Calculations on MoSeTe [P-6m2] ((0001) biaxial strain, ε = +1%) with rev-vdW-DF2 yield an E_strained − E_unstrained of 2.353 meV per atom and an average in-plane stress (σ_xx + σ_yy)/2 (tensile > 0) of 1.734 GPa. Calculations on WPt3 [I4/mmm] (-2.25% biaxial strain in the (001) plane) with PET-OMat-S (machine-learned potential) yield an E_strained − E_unstrained of 19.11 meV per atom and an average in-plane stress (σ_xx + σ_yy)/2 (tensile > 0) of -9.170 GPa. With SevenNet-0 (machine-learned potential), we obtain for YSc3InN5 [R3m] (+3.6% biaxial strain in (0001), no Poisson relaxation) an E_strained − E_unstrained of 41.17 meV per atom and an average in-plane stress (σ_xx + σ_yy)/2 (tensile > 0) of 13.78 GPa. With SevenNet-l3i5 (machine-learned potential), we obtain for Si2GeSn [P3m1] (+0.8% biaxial strain in the (11-20) plane) an E_strained − E_unstrained of 1.072 meV per atom and an average in-plane stress (σ_xx + σ_yy)/2 (tensile > 0) of 0.864 GPa. With r²SCAN, we obtain for CsKBr2 [P-3m1] (+1.5% biaxial strain in (0001), no Poisson relaxation) an E_strained − E_unstrained of 1.378 meV per atom and an average in-plane stress (σ_xx + σ_yy)/2 (tensile > 0) of 0.403 GPa. With PET-OMat-S (machine-learned potential), we obtain for SiGe [P3m1] (ε_[0001] = +0.75%, uniaxial) an E_strained − E_unstrained of 0.621 meV per atom and a uniaxial stress σ (positive in tension) of 1.188 GPa. Calculations on Sn2PbSi [Pmm2] (+1.5% biaxial strain in the (001) plane) with LAK yield an E_strained − E_unstrained of 3.193 meV per atom and an average in-plane stress (σ_xx + σ_yy)/2 (tensile > 0) of 0.965 GPa. Calculations on TiSnS3Se [P3m1] ((0001) biaxial strain, ε = +0.8%) with LDA yield an E_strained − E_unstrained of 1.297 meV per atom and an average in-plane stress (σ_xx + σ_yy)/2 (tensile > 0) of 1.250 GPa. With PBEsol, we obtain for MgZnTe2 [P3m1] ((0001) biaxial strain, ε = -1.6%) an E_strained − E_unstrained of 4.045 meV per atom and an average in-plane stress (σ_xx + σ_yy)/2 (tensile > 0) of -1.300 GPa. With PBE, we obtain for a 2D form of Cd2AsBr (uniaxial ΔL/L_0 = +1.6% along the in-plane direction orthogonal to a shortest lattice vector) (remark: doubtful: the k-mesh, or the interpolation on it, may be too coarse) an E_strained − E_unstrained of 0.286 meV per atom and a uniaxial membrane stress (negative in compression) of 0.328 N/m. Calculations on rutile germania (ε_[001] = -2.4%, uniaxial) with PET-OMAD-S (machine-learned potential) yield an E_strained − E_unstrained of 7.340 meV per atom and a uniaxial stress σ (positive in tension) of -10.51 GPa. With r²SCAN, we obtain for rutile titanium dioxide ((001) biaxial strain, ε = +0.75%) an E_strained − E_unstrained of 1.150 meV per atom and an average in-plane stress (σ_xx + σ_yy)/2 (tensile > 0) of 2.819 GPa. With SevenNet-l3i5+D3(BJ) (machine-learned potential), we obtain for 8H-zinc sulphide [P6_3mc] (-1.5% biaxial strain in (10-10), no Poisson relaxation) an E_strained − E_unstrained of 4.973 meV per atom and an average in-plane stress (σ_xx + σ_yy)/2 (tensile > 0) of -2.811 GPa. With PBE, we obtain for silicon [I-43m] (ε_[001] = +2.4%, uniaxial) an E_strained − E_unstrained of 4.968 meV per atom and a uniaxial stress σ (positive in tension) of 3.029 GPa. Calculations on In2GeSiO7 [Cm] ((010) biaxial strain, ε = -2.4%) with PBE yield an E_strained − E_unstrained of 8.274 meV per atom and an average in-plane stress (σ_xx + σ_yy)/2 (tensile > 0) of -3.949 GPa. With PBEsol, we obtain for BaPbHf2O6 [Pmm2] (ε_[001] = +1.6%, uniaxial) an E_strained − E_unstrained of 2.387 meV per atom and a uniaxial stress σ (positive in tension) of 3.394 GPa.